{"formula": "H-capped Si0.5Ge0.5(100)-(2×1) surface (one H per dimer atom) in which 4.9 H per nm² have been exchanged for Cl", "case": "recoil ejection of GeCl from the surface, kick along the outward normal to the group GeCl as a whole, which has 2 Ge-Si and 1 Ge-Ge bonds to the surface and whose Ge lies 2.10 Å below the highest atom, 1.22 nm² cell at 0 K", "xc": "r²SCAN", "remark": "Bader's method divides the host's own bonds unreliably", "q(Ge) of the kicked atom (Bader partitioning, before recoil) [e]": 0.29, "avg. Bader charge (bonded Ge neighbors, pre-kick) [e]": -0.11, "avg. Bader charge (bonded Si neighbors, pre-kick) [e]": 0.40}